1. hafnium tantalum niobium carbide (Hf₂TaNbC₄) in R3̄m, No. 166, neutral Hf vacancy (VHf), 32-atom cell, from the pure elements: MACE-MPA-0 (machine-learned potential) formation energy 6.25 eV
2. intermetallic URhIn in P6̄2m, No. 189: PBEsol+SOC density of states within about 0.2 eV of the Fermi level 1.989 states/eV per atom, largest spin moment on one atom 1.423 μB, largest orbital moment on one atom, in size 1.862 μB